compound & system & functional & result \\
\hline
gaseous PCl⁻ & doublet, anion of: phosphorus monochloride & ωB97X-D3(BJ) & P–Cl distance 2.153 Å \\
gaseous PCl2(OtBu) & - & PBE0-D3(BJ) & coordination bond length P-Cl, central atom to ligand 2.091 Å; coordination bond length P-O, central atom to ligand 1.574 Å; intrinsic atomic orbital charge on the central P 0.93 e; central-atom P charge from Bader charge analysis 1.87 e \\